First-principles data

The (0001) surface of Zr6CuAs2 (P-62m) (ending in Zr3As2 over Zr3Cu) was studied in r²SCAN, where its work function equals 3.39 eV.
Within r²SCAN, the (10-11) surface of Sn3In3Y10 (P-62m) (Y-terminated, with Y and Sn beneath) is found to have a work function of 3.09 eV.
The (001) surface of Al4IrGe (I41/amd) (IrGe-terminated, with 4 Al beneath) was studied in r²SCAN, where its work function equals 4.66 eV.
The (102) surface of AlBaGeF (P4/nmm) (AlF-terminated, with BaGe beneath) was studied in r²SCAN, where its work function equals 3.02 eV.
The (0001) surface of Fe6TiGe6 (P6/mmm) (terminated by a half-occupied layer of Ge, with Ge beneath) was studied in r²SCAN, where its work function equals 5.09 eV.
Within r²SCAN, the (011) surface of AlVZr (Imma) (Zr-terminated, with Al beneath) is found to have a work function of 3.90 eV.
The (101) surface of Ti3Te (I-4) (Ti-terminated, with Ti and Ti beneath) was studied in r²SCAN, where its work function equals 3.37 eV.
The (11-20) surface of SnMo6Se8 (R-3) (ending in half a plane of Se over half a plane of Se and Mo) was studied in r²SCAN, where its work function equals 5.26 eV.